DFT results

1. amorphous multicomponent oxide with In, Ga and Zn cations in a mole ratio of 1:2:1, O atom (neighbours Ga at 1.87 Å (which has 4 O), In at 2.11 Å (5 O), In at 2.22 Å (6 O), In at 2.58 Å (4 O); 2.07 Å from the defect) at an O vacancy (charge 0; the missing O was bonded to 3 In and 1 Ga; nearest metals In at 1.3 Å, Ga at 2.0 Å, In at 2.4 Å, In at 2.5 Å and Zn at 3.1 Å), 1 eV broadening, energy scale calibrated to ZnO's measured peak: LAK with a full core hole on r2SCAN geometries (remark: such values missed their lab check; a learned potential made the glass) onset of the O K-edge absorption (where the cross-section reaches 0.25 Mb) 531.72 eV, centroid of the O K-edge absorption (over 528 to 548 eV) 538.37 eV, peak energy of the O K-edge absorption (1st of 3 peaks) 533.3 eV, peak energy of the O K-edge absorption (2nd of 3 peaks) 537.4 eV, peak energy of the O K-edge absorption (3rd of 3 peaks) 540.0 eV
2. amorphous In-Ga-Zn oxide (In:Ga:Zn = 1:1:2), O atom (neighbours Ga at 1.83 Å (which has 4 O), Zn at 1.94 Å (4 O), Zn at 1.94 Å (5 O)), defect-free, quenched sample 4, 1 eV broadening, energy scale calibrated to ZnO's measured peak: LAK with a full core hole on r2SCAN geometries (remark: such values missed their lab check; a learned potential made the glass) onset of the O K-edge absorption (where the cross-section reaches 0.25 Mb) 532.27 eV, centroid of the O K-edge absorption (over 528 to 548 eV) 538.65 eV, peak energy of the O K-edge absorption (1st of 4 peaks) 534.0 eV, peak energy of the O K-edge absorption (2nd of 4 peaks) 535.7 eV, peak energy of the O K-edge absorption (3rd of 4 peaks) 538.0 eV, peak energy of the O K-edge absorption (4th of 4 peaks) 542.6 eV
3. InGaZnO4 (amorphous), O atom (neighbours Ga at 1.93 Å (which has 5 O), Zn at 1.94 Å (4 O), Zn at 2.13 Å (5 O), In at 2.16 Å (6 O)), defect-free, quenched sample 6, 1 eV broadening, energy scale calibrated to ZnO's measured peak: LAK with a full core hole on r2SCAN geometries (remark: such values missed their lab check; a learned potential made the glass) onset of the O K-edge absorption (where the cross-section reaches 0.25 Mb) 532.15 eV, centroid of the O K-edge absorption (over 528 to 548 eV) 538.81 eV, peak energy of the O K-edge absorption (1st of 3 peaks) 534.5 eV, peak energy of the O K-edge absorption (2nd of 3 peaks) 539.9 eV, peak energy of the O K-edge absorption (3rd of 3 peaks) 543.4 eV
4. In2O3 (amorphous), O atom (neighbours In at 2.07 Å (which has 5 O), In at 2.08 Å (6 O), In at 2.09 Å (5 O)), defect-free, quenched sample 2, 1 eV broadening, energy scale calibrated to ZnO's measured peak: LAK with a full core hole on r2SCAN geometries (remark: such values missed their lab check; a learned potential made the glass) onset of the O K-edge absorption (where the cross-section reaches 0.25 Mb) 531.41 eV, centroid of the O K-edge absorption (over 528 to 548 eV) 538.45 eV, peak energy of the O K-edge absorption (1st of 2 peaks) 533.0 eV, peak energy of the O K-edge absorption (2nd of 2 peaks) 538.4 eV
5. amorphous multicomponent oxide with In, Ga and Zn cations in a mole ratio of 1:1:4, O atom (neighbours Ga at 1.81 Å (which has 4 O), Zn at 1.92 Å (4 O), Zn at 1.95 Å (4 O)), defect-free, quenched sample 4, 1 eV broadening, energy scale calibrated to ZnO's measured peak: r2SCAN with half a core hole (remark: such values missed their lab check; a learned potential made the glass) onset of the O K-edge absorption (where the cross-section reaches 0.25 Mb) 532.33 eV, centroid of the O K-edge absorption (over 528 to 548 eV) 538.90 eV, peak energy of the O K-edge absorption (1st of 2 peaks) 537.0 eV, peak energy of the O K-edge absorption (2nd of 2 peaks) 546.4 eV
6. amorphous In-Ga oxide (In:Ga = 3:1), O atom (neighbours In at 2.13 Å (which has 7 O), In at 2.14 Å (5 O), In at 2.16 Å (6 O), In at 2.32 Å (6 O)), defect-free, quenched sample 1, 1 eV broadening, energy scale calibrated to ZnO's measured peak: r2SCAN with a full core hole (remark: such values missed their lab check; a learned potential made the glass) onset of the O K-edge absorption (where the cross-section reaches 0.25 Mb) 531.77 eV, centroid of the O K-edge absorption (over 528 to 548 eV) 538.28 eV, peak energy of the O K-edge absorption (1st of 2 peaks) 533.5 eV, peak energy of the O K-edge absorption (2nd of 2 peaks) 537.7 eV
7. amorphous In-Ga oxide (In:Ga = 1:1), O atom (neighbours Ga at 1.84 Å (which has 4 O), Ga at 1.85 Å (4 O), In at 2.10 Å (6 O)), defect-free, quenched sample 4, 1 eV broadening, energy scale calibrated to ZnO's measured peak: LAK with a full core hole on r2SCAN geometries (remark: such values missed their lab check; a learned potential made the glass) onset of the O K-edge absorption (where the cross-section reaches 0.25 Mb) 532.44 eV, centroid of the O K-edge absorption (over 528 to 548 eV) 538.91 eV, peak energy of the O K-edge absorption (1st of 3 peaks) 536.6 eV, peak energy of the O K-edge absorption (2nd of 3 peaks) 538.5 eV, peak energy of the O K-edge absorption (3rd of 3 peaks) 546.7 eV
8. amorphous multicomponent oxide with In, Ga and Zn cations in a mole ratio of 1:3:6, O atom (neighbours Ga at 1.80 Å (which has 4 O), Zn at 1.96 Å (5 O), In at 2.14 Å (5 O)), defect-free, quenched sample 2, 1 eV broadening, energy scale calibrated to ZnO's measured peak: r2SCAN with half a core hole (remark: such values missed their lab check; a learned potential made the glass) onset of the O K-edge absorption (where the cross-section reaches 0.25 Mb) 531.87 eV, centroid of the O K-edge absorption (over 528 to 548 eV) 538.71 eV, peak energy of the O K-edge absorption (1st of 2 peaks) 535.3 eV, peak energy of the O K-edge absorption (2nd of 2 peaks) 538.4 eV
9. amorphous multicomponent oxide with In, Ga and Zn cations in a mole ratio of 5:1:6, O atom (neighbours In at 2.10 Å (which has 5 O), In at 2.10 Å (5 O), In at 2.19 Å (5 O), In at 2.60 Å (6 O)), defect-free, quenched sample 1, 1 eV broadening, energy scale calibrated to ZnO's measured peak: LAK with a full core hole on r2SCAN geometries (remark: such values missed their lab check; a learned potential made the glass) onset of the O K-edge absorption (where the cross-section reaches 0.25 Mb) 531.25 eV, centroid of the O K-edge absorption (over 528 to 548 eV) 538.40 eV, peak energy of the O K-edge absorption (1st of 4 peaks) 532.8 eV, peak energy of the O K-edge absorption (2nd of 4 peaks) 537.9 eV, peak energy of the O K-edge absorption (3rd of 4 peaks) 539.4 eV, peak energy of the O K-edge absorption (4th of 4 peaks) 542.9 eV
10. amorphous multicomponent oxide with In, Ga and Zn cations in a mole ratio of 3:1:1, mean spectrum of 8 random O atoms, defect-free, quenched sample 3, 1 eV broadening, energy scale calibrated to ZnO's measured peak: LAK with a full core hole on r2SCAN geometries (remark: such values missed their lab check; a learned potential made the glass) onset of the O K-edge absorption (where the cross-section reaches 0.25 Mb) 531.84 eV, centroid of the O K-edge absorption (over 528 to 548 eV) 538.46 eV, peak energy of the O K-edge absorption (1st of 2 peaks) 533.6 eV, peak energy of the O K-edge absorption (2nd of 2 peaks) 538.5 eV
11. amorphous multicomponent oxide with In, Ga and Zn cations in a mole ratio of 1:3:2, O atom (neighbours Ga at 1.89 Å (which has 4 O), Ga at 2.08 Å (5 O), Zn at 2.09 Å (4 O), Zn at 2.12 Å (5 O)), defect-free, quenched sample 3, 1 eV broadening, energy scale calibrated to ZnO's measured peak: LAK with a full core hole on r2SCAN geometries (remark: such values missed their lab check; a learned potential made the glass) onset of the O K-edge absorption (where the cross-section reaches 0.25 Mb) 532.26 eV, centroid of the O K-edge absorption (over 528 to 548 eV) 538.35 eV, peak energy of the O K-edge absorption (1st of 3 peaks) 534.8 eV, peak energy of the O K-edge absorption (2nd of 3 peaks) 536.3 eV, peak energy of the O K-edge absorption (3rd of 3 peaks) 542.0 eV
12. amorphous multicomponent oxide with In, Ga and Zn cations in a mole ratio of 3:1:2, O atom (neighbours Ga at 1.86 Å (which has 5 O), Zn at 1.94 Å (4 O), Ga at 2.00 Å (5 O), Zn at 2.08 Å (4 O)), defect-free, quenched sample 2, 1 eV broadening, energy scale calibrated to ZnO's measured peak: r2SCAN with half a core hole (remark: such values missed their lab check; a learned potential made the glass) onset of the O K-edge absorption (where the cross-section reaches 0.25 Mb) 533.14 eV, centroid of the O K-edge absorption (over 528 to 548 eV) 539.39 eV, peak energy of the O K-edge absorption (1st of 3 peaks) 535.0 eV, peak energy of the O K-edge absorption (2nd of 3 peaks) 539.8 eV, peak energy of the O K-edge absorption (3rd of 3 peaks) 545.8 eV